Simulation summary

## Cu5 U1 (space group F4̄3m, no. 216)
DFT (PBEsol) results
average DOS within approximately ±0.4 eV of the Fermi level: 2.484 states/eV per atom

## Nb1 Rh1 (space group Pmma, no. 51), Au-for-Rh substitution (site 1 of 2), 1 in 12
HISS results
average DOS within approximately ±0.4 eV of the Fermi level: 0.636 states/eV per atom

## Ti₂ZnN MAX phase
r2SCAN meta-GGA results
average DOS within approximately ±0.4 eV of the Fermi level: 0.495 states/eV per atom

## Fe3Si (space group Fm-3m), In substituting for Si, 25% In
HISS results
average DOS within approximately ±0.4 eV of the Fermi level: 0.366 states/eV per atom
spin polarization ratio near the Fermi energy: -47.82 %
total spin moment per cell: 34.67 Bohr magnetons
maximum local spin moment: 3.072 Bohr magnetons

## YCu2Ga2 (space group I4/mmm), neutral Cu vacancy, 25-atom cell
DFT-LDA results
average DOS within approximately ±0.4 eV of the Fermi level: 0.537 states/eV per atom

## BaIrGe3 (space group I4mm), As substituting for Ge (4-fold site), 1 in 15
DFT (PBEsol) results
average DOS within approximately ±0.4 eV of the Fermi level: 0.359 states/eV per atom

## LiReO3 (space group R3c), neutral Re vacancy, 40-atom cell
DFT (PBEsol) results
average DOS within approximately ±0.4 eV of the Fermi level: 0.334 states/eV per atom

## Al1 As1 Ga2 N2 (space group Pm, no. 6), neutral missing N atom (site 4 of 4), 24-atom cell
HSE06 hybrid DFT results
average DOS within approximately ±0.4 eV of the Fermi level: 0.098 states/eV per atom

## La2 Rh4 Sb3 Zr1 (space group P4̄m2, no. 115)
r²SCAN+rVV10 results
average DOS within approximately ±0.4 eV of the Fermi level: 0.692 states/eV per atom

## Cr1 Ru2 Sn1 (space group R3̄m, no. 166)
MGGAC results
remark: doubtful: the average over energy may be far from the value at the Fermi level itself, and can even change the other way
average DOS within approximately ±0.4 eV of the Fermi level: 0.321 states/eV per atom

## Y2GaSn2 (space group C2/m)
r2SCAN meta-GGA results
average DOS within approximately ±0.4 eV of the Fermi level: 0.480 states/eV per atom
polycrystalline shear modulus in the Voigt-Reuss-Hill approximation: 32.73 GPa
modulus of elasticity (Hill average): 84.48 GPa
Poisson's ratio νH in the Hill approximation: 0.290
polycrystalline longitudinal elastic wave velocity vl: 4.192 km/s
vt (polycrystal): 2.278 km/s

## CaMg8Rh4 (space group C2/m), neutral B interstitial, 26-atom cell
MGGAC results
average DOS within approximately ±0.4 eV of the Fermi level: 0.419 states/eV per atom

## Au2CuSn (space group R3m), Zn substituting for Au (11-fold site), 6.25% Zn
r2SCAN meta-GGA results
average DOS within approximately ±0.4 eV of the Fermi level: 0.314 states/eV per atom

## Ag1 C1 Ca2 Ir1 (space group P4/mmm, no. 123), neutral Xe interstitial, 30-atom cell
HSEsol results
average DOS within approximately ±0.4 eV of the Fermi level: 0.266 states/eV per atom

## Ag5 Ga3 Sr2 (space group P4̄m2, no. 115), neutral Ga-on-Ag antisite (site 2 of 4), 30-atom cell
DFT-LDA results
average DOS within approximately ±0.4 eV of the Fermi level: 0.398 states/eV per atom

## Au1 In8 La2 (space group P4/mmm, no. 123), Gd-for-La substitution, 1 in 8
DFT (PBEsol) results
average DOS within approximately ±0.4 eV of the Fermi level: 0.469 states/eV per atom
spin polarization ratio near the Fermi energy: -7.77 %
total spin moment per cell: 6.891 Bohr magnetons
maximum local spin moment: 7.011 Bohr magnetons

## Pd13In3 (space group Amm2), neutral Pd vacancy (site 5 of 7), 32-atom cell
r²SCAN+D3(BJ)-ATM results
average DOS within approximately ±0.4 eV of the Fermi level: 0.734 states/eV per atom

## Al2 Ni1 Rh1 (space group P4/mmm, no. 123), Si-for-Al substitution (site 1 of 2), 1 in 12
HSE06 hybrid DFT results
average DOS within approximately ±0.4 eV of the Fermi level: 0.376 states/eV per atom

## Pt3Cu8 (space group C2/m), neutral C interstitial, 33-atom cell
EV93 results
average DOS within approximately ±0.4 eV of the Fermi level: 0.369 states/eV per atom

## CaCo2SiGe (space group I4mm), neutral N interstitial, 25-atom cell
DFT-LDA results
average DOS within approximately ±0.4 eV of the Fermi level: 0.550 states/eV per atom

## Mo5 Nb6 Ru1 (space group Immm, no. 71)
HSE06 hybrid DFT results
average DOS within approximately ±0.4 eV of the Fermi level: 0.504 states/eV per atom

## Ca1 Ni1 Sr1 Zn1 (space group R3m, no. 160)
HSE06 hybrid DFT results
average DOS within approximately ±0.4 eV of the Fermi level: 0.537 states/eV per atom

## Bi1 Pd14 Zr1 (space group P4/mmm, no. 123), neutral missing Pd atom (site 3 of 5), 32-atom cell
HSE06 hybrid DFT results
average DOS within approximately ±0.4 eV of the Fermi level: 0.596 states/eV per atom

## AlB2-type TiB₂ (space group P6/mmm, no. 191), Pb-for-Ti substitution, 12.5% Pb
r2SCAN meta-GGA results
average DOS within approximately ±0.4 eV of the Fermi level: 0.215 states/eV per atom

## As1 Ni1 S1 (space group Pca2₁, no. 29)
DFT (PBEsol) results
average DOS within approximately ±0.4 eV of the Fermi level: 0.534 states/eV per atom

## Hf1 Mg1 Pt2 Sr1 (space group I4̄m2, no. 119), Au-for-Pt substitution, 1 in 10
HSE06 hybrid DFT results
average DOS within approximately ±0.4 eV of the Fermi level: 0.523 states/eV per atom

## A15 Mo₃Ir, Rh-for-Ir substitution, 1 in 8
DFT (PBEsol) results
average DOS within approximately ±0.4 eV of the Fermi level: 1.082 states/eV per atom

## Ni2 Pt1 W1 (space group I4̄m2, no. 119)
MVS results
average DOS within approximately ±0.4 eV of the Fermi level: 0.630 states/eV per atom

## Ca1 N1 Rh1 (space group P4/mmm, no. 123), Cl-for-N substitution, 1 in 8
HSE06 hybrid DFT results
average DOS within approximately ±0.4 eV of the Fermi level: 0.280 states/eV per atom

## Ni4 Pt1 Sc5 (space group P4/mmm, no. 123), neutral missing Sc atom (site 3 of 3), 40-atom cell
DFT (PBEsol) results
average DOS within approximately ±0.4 eV of the Fermi level: 0.661 states/eV per atom

## Si1 Y3 (space group Pnma, no. 62)
HSE06 hybrid DFT results
average DOS within approximately ±0.4 eV of the Fermi level: 0.849 states/eV per atom

## Ca1 Ga4 Ni1 (space group Pmma, no. 51), Pt-for-Ni substitution, 1 in 4
r2SCAN meta-GGA results
average DOS within approximately ±0.4 eV of the Fermi level: 0.285 states/eV per atom